Computed values

GGA-PBE gives a neutral vacancy on the Sn sublattice in NaSnSb (P6₃mc, hexagonal) (24 atoms/cell) (remark: doubtful: the moment doesn't fit the electron count, so bands are partly filled on this k-mesh) a net spin moment of the cell of 0.680 μB and a largest spin moment on one atom of 0.219 μB.
optB88-vdW predicts that a neutral vacancy on the Mo sublattice in MoSSe (P6₃mc, hexagonal) (24 atoms/cell) (remark: doubtful: the moment doesn't fit the electron count, so bands are partly filled on this k-mesh) has a net spin moment of the cell of 1.147 μB and a largest spin moment on one atom of 0.169 μB.
PBE+D3 predicts that neutral antisite B on the P sublattice in wurtzite boron phosphide (P6₃mc, hexagonal) (36 atoms/cell) has a net spin moment of the cell of 0.000 μB and a largest spin moment on one atom of 0.000 μB.
GGA-PBE predicts that a neutral vacancy on the Zn sublattice (site 2 of 2) in MgZnTe₂ (P3m1, trigonal) (32 atoms/cell) (remark: doubtful) has a net spin moment of the cell of 0.094 μB.
GGA-PBE gives P substituting for Te (site 2 of 4) in a sheet of BiSbSeTe2 (1 in 8) (remark: doubtful) a net spin moment of the cell of 0.957 μB.
vdW-DF-C09 gives N substituting for O (site 1 of 6) in HfZr3O8 (Amm2) (12.5% N) a net spin moment of the cell of 1 μB and a largest spin moment on one atom of 0.613 μB.
LDA predicts that a neutral vacancy on the Na sublattice (site 2 of 4) in Na₄SiGeO₆ (Cm, monoclinic) (24 atoms/cell) has a net spin moment of the cell of 1 μB and a largest spin moment on one atom of 0.180 μB.
GGA-PBE predicts that a neutral vacancy on the Te sublattice in Li₂ZrTeO₆ (R3, rhombohedral) (40 atoms/cell) has a net spin moment of the cell of 6 μB and a largest spin moment on one atom of 0.638 μB.
revPBE+D3 gives a neutral vacancy on the Ga sublattice (site 2 of 2) in AlGaP₂ (P-4m2, tetragonal) (24 atoms/cell) (remark: doubtful: the moment doesn't fit the electron count, so bands are partly filled on this k-mesh) a net spin moment of the cell of 0.840 μB and a largest spin moment on one atom of 0.202 μB.
r²SCAN gives a neutral vacancy on the Al sublattice (site 1 of 2) in Al₂AsSb (C222, orthorhombic) (24 atoms/cell) (remark: doubtful) a net spin moment of the cell of 0.269 μB and a largest spin moment on one atom of 0.038 μB.
GGA-PBEsol predicts that a F-on-O substitution in magnesium oxide (MgO) (Fm-3m, cubic) (6.25% F substitution) (remark: doubtful) has a net spin moment of the cell of 0.335 μB and a largest spin moment on one atom of 0.008 μB.
HSEsol gives Al substituting for Ge in beta-Ge3N4 (P63/m) (16.7% Al) (remark: doubtful) a net spin moment of the cell of 0.998 μB and a largest spin moment on one atom of 0.260 μB.
GGA-PBE gives a Hg-on-Ga substitution in GaAlN₂ (Pmc2₁, orthorhombic) (1 of 8 replaced) a net spin moment of the cell of 1 μB and a largest spin moment on one atom of 0.176 μB.
revPBE+D3(BJ) gives a Pb-on-Al substitution in wurtzite aluminum nitride (P6₃mc, hexagonal) (doped with 4.17% lead and biaxially strained by +1% in the (0001) plane) a net spin moment of the cell of 1 μB and a largest spin moment on one atom of 0.201 μB.
LDA gives N substituting for C (site 1 of 2) in graphite (C) (P63/mmc) (3.57% N) (remark: doubtful) a net spin moment of the cell of 0.124 μB and a largest spin moment on one atom of 0.012 μB.
GGA-PBEsol predicts that a neutral vacancy on the O sublattice (4-fold site) in beta-manganese pyrovanadate (C2/m, monoclinic) (33 atoms/cell) has a net spin moment of the cell of 32 μB and a largest spin moment on one atom of 4.640 μB.